Relaxed structures from a DFT study of these cases:
- the reaction Sr* + F* + CF3COOH(g) → Sr(CF3COO)* + HF(g) at a top Sr atom (originally bonded to 7 F) on SrF2(111)
- the reaction Sr(CF3COO)* + F* → Sr vacancy + SrF(CF3COO)(g) at a top Sr atom (originally bonded to 7 F) on SrF2(111)
- the reaction Sr* + 2 F* → Sr vacancy + SrF2(g) at a top Sr atom (originally bonded to 7 F) on SrF2(111)
- the reaction Sr* + 2 F* + CF3COOH(g) → Sr vacancy + SrF(CF3COO)(g) + HF(g) at a top Sr atom (originally bonded to 7 F) on SrF2(111)
- the etch reaction SrF2(s) + CF3COOH(g) → SrF(CF3COO)(g) + HF(g) of bulk SrF2 (Fm-3m)
- a top Sr atom (originally bonded to 7 F) carrying 1 CF3COO (the surface has 1 F fewer) on SrF2(111)

They can include metastable forms and reference structures, such as a clean host or a free molecule. Learned potentials proposed many of the starting structures, and made any amorphous part.

A slab (2 C, 56 F, 2 O and 27 Sr atoms), relaxed in r2SCAN+rVV10 with the first 18 atoms held:
87
Lattice="12.2258 0 0 6.1129 10.5879 0 0 0 27.5" pbc="T T F"
F 2.039 3.528 6.001
F 6.114 3.528 6.001
F 10.19 3.528 6
F 4.077 7.057 6.001
F 8.152 7.057 6.001
F 12.227 7.057 6.001
F 6.114 10.587 6.001
F 10.19 10.587 6
F 14.265 10.586 6.001
Sr 4.076 2.352 6.808
Sr 8.152 2.352 6.808
Sr 12.227 2.352 6.808
Sr 6.114 5.881 6.809
Sr 10.189 5.881 6.808
Sr 14.265 5.881 6.808
Sr 8.152 9.41 6.808
Sr 12.227 9.41 6.808
Sr 16.302 9.41 6.809
F 4.077 4.704 7.644
F 8.152 4.704 7.648
F 6.113 8.233 7.645
F 2.038 1.176 7.653
F 6.114 1.173 7.651
F 10.192 1.178 7.664
F 12.226 4.702 7.66
F 10.191 8.236 7.65
F 14.265 8.233 7.653
F 8.154 2.348 9.285
F 4.075 2.35 9.281
F 12.228 2.351 9.294
F 6.113 5.88 9.275
F 10.191 5.882 9.282
F 14.261 5.88 9.284
F 8.152 9.41 9.281
F 12.232 9.41 9.292
F 16.301 9.415 9.287
Sr 2.036 1.174 10.13
Sr 6.116 1.175 10.129
Sr 4.078 4.707 10.112
Sr 8.15 4.705 10.119
Sr 12.22 4.697 10.143
Sr 6.113 8.229 10.113
Sr 10.191 8.234 10.128
Sr 14.266 8.234 10.132
Sr 10.199 1.185 10.154
F 4.063 0.007 10.974
F 8.175 0.011 10.992
F 2.048 3.532 10.968
F 6.111 3.528 10.96
F 10.173 3.538 10.978
F 12.229 7.038 10.983
F 4.075 7.056 10.965
F 8.153 7.06 10.96
F 6.115 10.569 10.973
F 1.994 1.199 12.619
F 6.103 1.166 12.591
F 4.081 4.712 12.586
F 8.122 4.722 12.592
F 6.111 8.209 12.587
F 10.201 8.246 12.588
F 14.262 8.233 12.601
F 10.274 1.222 12.677
F 12.224 4.635 12.65
Sr 6.104 3.53 13.439
Sr 2.1 3.552 13.43
Sr 4.072 7.054 13.446
Sr 8.149 7.06 13.439
Sr 6.137 10.492 13.448
Sr 8.157 0.004 13.458
Sr 10.099 3.594 13.495
Sr 12.226 7.057 13.455
Sr 10.193 10.586 13.451
F 8.1 2.344 14.191
F 4.083 2.355 14.232
F 6.104 5.881 14.239
F 10.175 5.937 14.203
F 14.272 5.877 14.238
F 8.175 9.387 14.217
F 12.233 9.411 14.244
F 16.301 9.395 14.225
O 12.382 2.278 14.625
C 11.757 2.359 15.735
O 10.781 3.052 15.992
F 0.087 0.132 16.316
C 12.323 1.404 16.815
F 1.375 1.703 17.097
F 11.63 1.399 17.941

A slab (2 C, 56 F, 2 O and 27 Sr atoms), relaxed in r2SCAN+rVV10 with the first 18 atoms held:
87
Lattice="12.2258 0 0 6.1129 10.5879 0 0 0 27.5" pbc="T T F"
F 2.039 3.528 6.001
F 6.114 3.528 6.001
F 10.19 3.528 6
F 4.077 7.057 6.001
F 8.152 7.057 6.001
F 12.227 7.057 6.001
F 6.114 10.587 6.001
F 10.19 10.587 6
F 14.265 10.586 6.001
Sr 4.076 2.352 6.808
Sr 8.152 2.352 6.808
Sr 12.227 2.352 6.808
Sr 6.114 5.881 6.809
Sr 10.189 5.881 6.808
Sr 14.265 5.881 6.808
Sr 8.152 9.41 6.808
Sr 12.227 9.41 6.808
Sr 16.302 9.41 6.809
F 4.076 4.704 7.648
F 12.226 4.705 7.645
F 14.264 8.234 7.645
F 2.038 1.174 7.651
F 6.117 1.177 7.664
F 10.188 1.176 7.653
F 8.151 4.702 7.66
F 6.116 8.236 7.651
F 10.189 8.234 7.652
F 4.079 2.348 9.285
F 8.152 2.351 9.293
F 12.226 2.35 9.281
F 6.116 5.882 9.283
F 10.185 5.881 9.284
F 14.263 5.88 9.275
F 8.156 9.41 9.292
F 12.225 9.415 9.286
F 16.302 9.411 9.28
Sr 2.041 1.175 10.13
Sr 10.186 1.174 10.13
Sr 4.074 4.705 10.121
Sr 8.144 4.697 10.144
Sr 12.229 4.707 10.112
Sr 6.116 8.234 10.129
Sr 10.19 8.235 10.132
Sr 14.263 8.228 10.113
Sr 6.123 1.185 10.154
F 4.099 0.011 10.991
F 12.213 0.007 10.973
F 6.098 3.538 10.979
F 10.198 3.533 10.968
F 14.261 3.528 10.961
F 8.154 7.038 10.983
F 4.077 7.06 10.959
F 12.225 7.056 10.964
F 14.266 10.569 10.972
F 2.028 1.166 12.591
F 10.144 1.198 12.618
F 4.047 4.723 12.594
F 12.232 4.712 12.586
F 6.125 8.246 12.587
F 10.186 8.232 12.601
F 14.261 8.208 12.586
F 6.197 1.222 12.676
F 8.149 4.636 12.651
Sr 14.255 3.529 13.441
Sr 10.25 3.552 13.43
Sr 12.223 7.054 13.446
Sr 16.299 7.06 13.44
Sr 14.287 10.492 13.446
Sr 4.081 0.004 13.457
Sr 6.025 3.594 13.497
Sr 8.152 7.058 13.455
Sr 6.117 10.587 13.451
F 4.025 2.344 14.192
F 12.233 2.355 14.231
F 6.1 5.937 14.205
F 10.197 5.877 14.239
F 14.255 5.883 14.241
F 8.157 9.412 14.243
F 12.224 9.395 14.223
F 16.325 9.388 14.217
O 8.304 2.279 14.62
C 7.682 2.356 15.732
O 6.706 3.048 15.993
F 8.228 0.127 16.307
C 8.253 1.399 16.808
F 9.535 1.687 17.077
F 7.571 1.399 17.94

A slab (2 C, 56 F, 2 O and 27 Sr atoms), relaxed in r2SCAN+rVV10 with the first 18 atoms held:
87
Lattice="12.2258 0 0 6.1129 10.5879 0 0 0 27.5" pbc="T T F"
F 2.039 3.528 6.001
F 6.114 3.528 6.001
F 10.19 3.528 6
F 4.077 7.057 6.001
F 8.152 7.057 6.001
F 12.227 7.057 6.001
F 6.114 10.587 6.001
F 10.19 10.587 6
F 14.265 10.586 6.001
Sr 4.076 2.352 6.808
Sr 8.152 2.352 6.808
Sr 12.227 2.352 6.808
Sr 6.114 5.881 6.809
Sr 10.189 5.881 6.808
Sr 14.265 5.881 6.808
Sr 8.152 9.41 6.808
Sr 12.227 9.41 6.808
Sr 16.302 9.41 6.809
F 4.077 4.704 7.644
F 8.151 4.704 7.645
F 6.113 8.233 7.648
F 10.192 8.236 7.65
F 2.038 1.177 7.66
F 6.114 1.175 7.652
F 10.192 1.177 7.665
F 12.227 4.703 7.653
F 14.264 8.233 7.652
F 4.075 2.348 9.285
F 8.155 2.347 9.286
F 12.227 2.353 9.294
F 6.112 5.88 9.275
F 10.19 5.881 9.279
F 14.263 5.88 9.282
F 8.154 9.412 9.284
F 12.23 9.415 9.292
F 16.301 9.413 9.286
Sr 2.03 1.174 10.145
Sr 6.117 1.176 10.132
Sr 4.079 4.706 10.113
Sr 8.146 4.705 10.113
Sr 12.224 4.703 10.129
Sr 6.114 8.232 10.121
Sr 10.19 8.235 10.129
Sr 14.264 8.235 10.129
Sr 10.204 1.178 10.155
F 4.06 0.011 10.985
F 8.174 0.013 10.993
F 2.049 3.534 10.968
F 6.114 3.528 10.964
F 10.174 3.538 10.972
F 12.227 7.042 10.972
F 4.075 7.053 10.962
F 8.154 7.057 10.96
F 6.115 10.568 10.979
F 6.111 1.173 12.602
F 4.086 4.704 12.587
F 8.128 4.716 12.586
F 12.225 4.655 12.617
F 6.115 8.199 12.595
F 10.207 8.235 12.588
F 14.25 8.229 12.592
F 1.976 1.209 12.653
F 10.276 1.225 12.68
Sr 6.109 3.527 13.445
Sr 2.09 3.569 13.431
Sr 10.119 3.596 13.446
Sr 4.072 7.047 13.442
Sr 8.153 7.054 13.441
Sr 4.077 -0.001 13.457
Sr 8.158 0 13.459
Sr 12.228 7.06 13.451
Sr 6.126 10.475 13.497
F 4.077 2.361 14.241
F 8.137 2.357 14.221
F 6.11 5.87 14.241
F 10.181 5.91 14.219
F 14.272 5.884 14.232
F 8.194 9.369 14.204
F 12.23 9.415 14.245
F 16.27 9.368 14.193
O 12.24 2.534 14.63
C 11.991 1.946 15.735
O 12.107 0.753 15.988
F 10.312 3.512 16.308
C 11.428 2.905 16.814
F 12.307 3.877 17.099
F 11.082 2.301 17.938

A slab (2 C, 56 F, 2 O and 27 Sr atoms), relaxed in r2SCAN+rVV10 with the first 18 atoms held:
87
Lattice="12.2258 0 0 6.1129 10.5879 0 0 0 27.5" pbc="T T F"
F 2.039 3.528 6.001
F 6.114 3.528 6.001
F 10.19 3.528 6
F 4.077 7.057 6.001
F 8.152 7.057 6.001
F 12.227 7.057 6.001
F 6.114 10.587 6.001
F 10.19 10.587 6
F 14.265 10.586 6.001
Sr 4.076 2.352 6.808
Sr 8.152 2.352 6.808
Sr 12.227 2.352 6.808
Sr 6.114 5.881 6.809
Sr 10.189 5.881 6.808
Sr 14.265 5.881 6.808
Sr 8.152 9.41 6.808
Sr 12.227 9.41 6.808
Sr 16.302 9.41 6.809
F 4.077 4.704 7.647
F 8.152 4.705 7.645
F 6.115 8.234 7.646
F 14.262 8.235 7.65
F 2.036 1.177 7.664
F 6.114 1.174 7.651
F 10.192 1.176 7.654
F 12.228 4.702 7.66
F 10.19 8.234 7.652
F 4.074 2.348 9.285
F 8.153 2.35 9.281
F 12.226 2.351 9.294
F 6.116 5.88 9.275
F 10.194 5.88 9.285
F 14.262 5.881 9.283
F 8.153 9.415 9.285
F 12.222 9.41 9.293
F 16.302 9.411 9.28
Sr 6.112 1.175 10.129
Sr 10.193 1.174 10.131
Sr 4.079 4.705 10.119
Sr 8.151 4.707 10.114
Sr 12.234 4.696 10.145
Sr 6.116 8.229 10.113
Sr 10.188 8.234 10.132
Sr 14.263 8.233 10.128
Sr 2.03 1.185 10.153
F 4.053 0.011 10.991
F 8.165 0.007 10.972
F 2.056 3.538 10.977
F 6.119 3.528 10.961
F 10.181 3.533 10.971
F 12.224 7.036 10.984
F 4.076 7.06 10.958
F 8.153 7.056 10.965
F 6.113 10.569 10.974
F 6.122 1.166 12.59
F 10.236 1.199 12.619
F 4.107 4.721 12.592
F 8.148 4.711 12.588
F 6.118 8.209 12.587
F 10.192 8.234 12.601
F 14.253 8.243 12.585
F 1.953 1.224 12.677
F 12.23 4.631 12.654
Sr 6.125 3.529 13.44
Sr 10.131 3.551 13.435
Sr 4.079 7.059 13.437
Sr 8.156 7.055 13.447
Sr 6.089 10.492 13.45
Sr 14.259 10.584 13.448
Sr 4.07 0.004 13.457
Sr 2.13 3.596 13.492
Sr 12.227 7.057 13.455
F 4.127 2.344 14.192
F 8.145 2.353 14.23
F 6.124 5.882 14.24
F 10.181 5.878 14.237
F 14.279 5.938 14.202
F 8.155 9.397 14.226
F 12.22 9.411 14.241
F 16.277 9.386 14.214
O 12.067 2.264 14.646
C 12.717 2.347 15.741
O 13.681 3.063 15.984
F 12.155 0.112 16.303
C 12.204 1.371 16.83
F 10.957 1.688 17.208
F 12.973 1.325 17.906

A molecule (2 C, 4 F, 2 O and 1 Sr atoms), relaxed in r2SCAN+rVV10:
9
pbc="F F F"
Sr -0.802 2.17 -1.401
F -2.671 2.828 -2.069
O 0.047 -0.134 -1.22
C 0.109 -0.013 0.028
C 0.728 -1.195 0.815
F 0.466 -2.369 0.236
F 0.291 -1.244 2.074
F 2.069 -1.04 0.846
O -0.238 0.996 0.69
